Simulation summary

With B2GP-PLYP-D3(BJ)//ωB97X-D3(BJ), we obtain for the gas-phase DEA reaction GeHBr3 + e⁻ → GeHBr2⁻ + Br (remark: not checked against measurements) a thermochemical threshold energy at 0 K of 0.21 eV. With r2SCAN-D4//ωB97X-D3(BJ), we obtain for the gas-phase DEA pathway from SiCl2(NH2)2 to the fragment anion NH2⁻ and its neutral counterpart SiCl2(NH2) (remark: not checked against measurements) a thermochemical threshold energy at 0 K of 3.90 eV.